Simulation summary

Compound, Case, Theory, Remark, Result
aqueous cleavage of the Si-O bond of Si(OSiH3)F2-OSiH3 (a cluster model of SiO2) by water (helped by acetic acid), "3 further explicit waters, etchant at 1 mol/L, associative path", ωB97M-V/C-PCM//B3LYP-D4, this method missed its lab check, Δ‡G at 25 °C (greatest increase from the reactants or any preceding local minimum) 57.1 kJ mol⁻¹; log10 of the pseudo-first-order Eyring rate constant per bond in s⁻¹ at 25 °C and 1 mol/L etchant 2.8
HF-mediated Hf–O bond scission in the HfO2 model cluster Hf(OH)3-OHf(OH)3 in water, "3 further explicit waters, etchant at 1 mol/L, a path on which the metal first binds the new group", ωB97M-V/C-PCM//B3LYP-D4, "this method missed its lab check; the metal has fewer neighbors than in many solids, so may react far more easily than its film; the metal may hold too few waters; ωB97M-V's barriers on metals are below measured ones; forms with a further bridge, which can be much lower, were left out", Δ‡G at 25 °C (greatest increase from the reactants or any preceding local minimum) 69.4 kJ mol⁻¹; log10 of the pseudo-first-order Eyring rate constant per bond in s⁻¹ at 25 °C and 1 mol/L etchant 0.6
Ge–F bond-breaking reaction of Ge(OH)3-F with water in the aqueous phase, "3 further explicit waters, in pure water, associative path", DLPNO-CCSD(T)/CBS//B3LYP-D4 plus ωB97M-V/SMD solvation, this method missed its lab check, "Δ‡G at 25 °C (greatest increase from the reactants or any preceding local minimum) 49.2 kJ mol⁻¹; log10 k (Eyring, per bond, k in s⁻¹, 25 °C, pure water) 4.2"
aqueous oxidation of the Si-H bond of Si(OSiH3)3-H (a cluster model of silicon's native oxide) by peracetic acid with HF, "3 further explicit waters, etchant at 1 mol/L, its parts already together, multistep oxidation", LC-ωPBE-D3(BJ)/SMD//B3LYP-D4, this method missed its lab check, Δ‡G at 25 °C (greatest increase from the reactants or any preceding local minimum) 127.1 kJ mol⁻¹; log10 of the Eyring rate constant per bond (s⁻¹) at 25 °C and 1 M preassociated etchant -9.5
the aqueous cleavage of the Si-N bond of Si(OH)3-NHSiF3 (a cluster model of silicon nitride) by water, "3 further explicit waters, in pure water, associative path", LC-ωPBE-D3(BJ)/SMD//B3LYP-D4, this method missed its lab check; ωB97M-V's Si-N barriers are far below those from measured etch rates, "Δ‡G at 25 °C (greatest increase from the reactants or any preceding local minimum) 85.3 kJ mol⁻¹; log10 k (Eyring, per bond, k in s⁻¹, 25 °C, pure water) -2.1"
aqueous-phase Si–F bond breaking induced by the OH⁻ ion in SiH2(SiH3)–F (model cluster for halogen-etched silicon), "3 further explicit waters, etchant at 1 mol/L, associative path", ωB97M-V/SMD//B3LYP-D4, "this method missed its lab check; rough, as its top isn't a saddle", Δ‡G at 25 °C (greatest increase from the reactants or any preceding local minimum) 34.5 kJ mol⁻¹; log10 of the pseudo-first-order Eyring rate constant per bond in s⁻¹ at 25 °C and 1 mol/L etchant 6.7
the aqueous cleavage of the Si-O bond of Si(OSiH3)2(CH3)-OSiH3 (a cluster model of a low-k organosilicate) by acetic acid, "3 further explicit waters, etchant at 1 mol/L, an alternative to the lowest path found, associative path", r2SCAN-D4/SMD//B3LYP-D4, this method missed its lab check, Δ‡G at 25 °C (greatest increase from the reactants or any preceding local minimum) 95.6 kJ mol⁻¹
aqueous cleavage of the Si-Cl bond of Si(SiH3)3-Cl (a cluster model of silicon after a halogen's etch) by water (helped by F⁻), "3 further explicit waters, etchant at 1 mol/L, direct path with no adduct", ωB97M-V/SMD//B3LYP-D4, "this method missed its lab check; rough, as its top isn't a saddle", "ΔG‡(25 °C, largest rise from reactants or any earlier minimum, incl. off-path) 63.0 kJ mol⁻¹; log10 of the pseudo-first-order Eyring rate constant per bond in s⁻¹ at 25 °C and 1 mol/L etchant 1.7; log_10 of the second-order transition-state theory rate constant per bond in M⁻¹ s⁻¹ (25 °C, dilute limit) 6.5"